Relaxed structures from a DFT study of gaseous GaCl2(hfac); name: dichloro(hexafluoroacetylacetonato)gallium

They can include metastable forms and fragments. An ion may have rearranged or come apart. Learned potentials proposed many of the starting structures.

The neutral form of GaCl2(hfac) (5 C, 2 Cl, 6 F, 1 Ga, 1 H and 2 O atoms, singlet), relaxed in ωB97X-D3(BJ):
17
pbc="F F F"
Ga -1.243 1.474 1.515
Cl -0.184 2.951 2.604
Cl -3.339 1.195 1.656
F 0.838 2.235 -2.525
C 0.12 1.109 -2.46
F -1.057 1.313 -3.06
F 0.775 0.15 -3.13
C -0.108 0.725 -0.98
O -0.758 1.601 -0.34
C 0.399 -0.485 -0.496
C 0.226 -0.863 0.839
C 0.811 -2.207 1.332
F 1.437 -2.868 0.349
F -0.173 -2.981 1.801
F 1.689 -1.983 2.315
O -0.375 -0.224 1.75
H 0.941 -1.142 -1.17

The cation of GaCl2(hfac) (5 C, 2 Cl, 6 F, 1 Ga, 1 H and 2 O atoms, charge +1, doublet), relaxed in ωB97X-D3(BJ):
17
pbc="F F F"
Ga -1.345 1.617 1.633
Cl -0.011 2.852 2.637
Cl -3.38 1.232 1.486
F -0.176 2.354 -2.784
C 0.265 1.161 -2.45
F -0.301 0.221 -3.213
F 1.592 1.097 -2.583
C -0.079 0.836 -0.968
O -0.703 1.659 -0.304
C 0.375 -0.457 -0.461
C 0.122 -0.894 0.91
C 0.678 -2.291 1.309
F 0.165 -3.19 0.465
F 0.359 -2.586 2.55
F 2.005 -2.255 1.162
O -0.489 -0.232 1.746
H 0.925 -1.124 -1.134

The anion of GaCl2(hfac) (5 C, 2 Cl, 6 F, 1 Ga, 1 H and 2 O atoms, charge -1, doublet), relaxed in ωB97X-D3(BJ):
17
pbc="F F F"
Ga -1.18 1.417 1.452
Cl -0.305 2.985 2.674
Cl -3.334 1.299 1.719
F 0.836 2.239 -2.592
C 0.124 1.092 -2.447
F -1.043 1.297 -3.109
F 0.793 0.134 -3.134
C -0.092 0.73 -1.002
O -0.761 1.672 -0.339
C 0.388 -0.473 -0.483
C 0.236 -0.886 0.841
C 0.804 -2.198 1.314
F 1.431 -2.884 0.328
F -0.148 -3.026 1.813
F 1.712 -2.038 2.31
O -0.383 -0.221 1.816
H 0.921 -1.138 -1.16

The neutral form of GaCl(hfac) (5 C, 1 Cl, 6 F, 1 Ga, 1 H and 2 O atoms, doublet), relaxed in ωB97X-D3(BJ):
16
pbc="F F F"
Ga -1.459 -1.977 1.228
Cl -0.084 -2.905 2.617
F 1.723 -2.183 -2.078
C 0.938 -1.109 -2.194
F 1.7 -0.064 -2.549
F 0.05 -1.331 -3.174
C 0.181 -0.853 -0.87
O -0.46 -1.863 -0.464
C 0.239 0.416 -0.286
C -0.501 0.725 0.859
C -0.478 2.171 1.406
F -1.7 2.71 1.289
F 0.388 2.949 0.741
F -0.134 2.169 2.698
O -1.246 -0.044 1.53
H 0.842 1.19 -0.753

The cation of GaCl(hfac) (5 C, 1 Cl, 6 F, 1 Ga, 1 H and 2 O atoms, charge +1, singlet), relaxed in ωB97X-D3(BJ):
16
pbc="F F F"
Ga -1.398 -1.775 1.052
Cl -2.543 -3.228 1.913
F -1.341 -0.301 -3.183
C -1.224 0.668 -2.278
F -0.331 1.561 -2.694
F -2.403 1.262 -2.102
C -0.787 0.04 -0.93
O -1.617 -0.856 -0.512
C 0.38 0.449 -0.288
C 0.778 -0.088 0.935
C 2.063 0.409 1.648
F 1.7 1.045 2.761
F 2.745 1.238 0.863
F 2.82 -0.64 1.956
O 0.161 -1 1.609
H 0.998 1.216 -0.753

The anion of GaCl(hfac) (5 C, 1 Cl, 6 F, 1 Ga, 1 H and 2 O atoms, charge -1, singlet), relaxed in ωB97X-D3(BJ):
16
pbc="F F F"
Ga 0.215 -2.154 2.299
Cl 2.162 -0.84 2.456
F -2.703 1.897 0.897
C -1.359 1.96 1.048
F -0.909 2.87 0.157
F -1.117 2.452 2.272
C -0.736 0.549 0.868
O -0.959 -0.222 1.817
C -0.062 0.3 -0.342
C 0.416 -0.981 -0.671
C 1.013 -1.171 -2.092
F 2.209 -1.777 -2.04
F 1.18 -0.016 -2.773
F 0.199 -1.95 -2.841
O 0.397 -2.025 0.003
H 0.056 1.108 -1.057
